According to SOGGA, Co2Pt5Ni3 in C2/m has a total magnetic moment per atom of 0.79 μ_B/atom.
At the PBEsol level, PdNiSn4 in P4/mmm (remark: without LO-TO splitting) shows a highest optical phonon frequency at Γ of 175 cm⁻¹.
According to MACE-MPA-0 (machine-learned potential), Co3NiAg2Sb8 in Cm has an incompressibility of 80 GPa.
According to BEEF-vdW, a neutral missing palladium atom (next to 8 Pd, 2 Pt and 2 V) in VPt2Pd6 in Fmmm (supercell of 27 atoms) has a density of electronic states g(E) within roughly 0.4 eV on either side of the Fermi level of 1.028 states/eV per atom.
At the HSE06 level, Br substituting for S in Pb3ZnSTe3 in Amm2 (1 in 4) shows a calculated widest gap in the density of states around E_F of 1.314 eV and a calculated HOMO-LUMO gap of 0.000 eV.
According to r2SCAN, a (001)-oriented YCrO3 surface in Pnma (t_film = 10.4 Å) (remark: not the ground state) has an E_vac − E_CBM of 3.22 eV.
At the HSE06 level, a (001) slab of TiNiAl2 (about 12 Å thick, orientation given in the ordered crystal's axes, with silver in place of the outermost aluminum) shows a density of electronic states g(E) within roughly 0.2 eV on either side of the Fermi level of 0.322 states/eV per atom.
According to PBEsol, Mn2Fe2Ni in Cm has a density of electronic states g(E) within roughly 0.4 eV on either side of the Fermi level of 1.448 states/eV per atom.